First-principles data

molybdenum monoarsenide in No. 109; PET-MAD-S 1.6 (machine-learned potential); V/N: 16.2 A^3/atom
GaMgTi in No. 194; DFT-LDA; V/N: 16.2 A^3/atom
AuRhS2 in P2/c; GGA-PBEsol; V/N: 18.0 A^3/atom
CuCo2Sn in P4/mmm; vdW-DF2; V/N: 14.5 A^3/atom